Simulation summary

Crystal, Space group, experimental value, Theory, Remark, ΔHf [eV/atom]
VPtPdCu, F-43m, -, RPA@PBEsol, doubtful: it includes the strain energy of another functional's geometry, -0.3
rhombohedral Ru6Ir, R-3m, -, DFT-HSE06, -, 0.1
tetragonal Co4CaSrN4, I422, -, DFT-HSE06, doubtful: it includes the strain energy of another functional's geometry, 0.0
orthorhombic C2Cl6Br5SeTa, Cmc2_1, -, PET-MAD-S 1.6+D3(BJ) (machine-learned potential), -, -0.6
monoclinic TiGeSi2O8, Pm, -, DFT-HSE06, doubtful: it includes the strain energy of another functional's geometry, -2.6
tetragonal CoCu2Cl4, I-42m, -, DFT-r2SCAN, -, -0.8
orthorhombic VC, Cmcm, "VC (NaCl type, Fm-3m): formation enthalpy -101.7 kJ/mol (298 K)", WC, doubtful: it includes the strain energy of another functional's geometry, -0.1
trigonal Nb3TiCN3, P3m1, -, DFT-HSE06, doubtful: it includes the strain energy of another functional's geometry, -1.1
RuZrVN2, R3m, -, DFT-PBEsol, -, -0.9
orthorhombic Mo3ZrS8, Imm2, -, r2SCAN+rVV10, doubtful: it includes the strain energy of another functional's geometry, -1.1
hexagonal Sn2Ga3PdLi3, P-62m, -, PET-MAD-S 1.6 (machine-learned potential), -, -0.4
CsOsF6, R-3m, -, DFT-HSE06, doubtful: it includes the strain energy of another functional's geometry, -2.3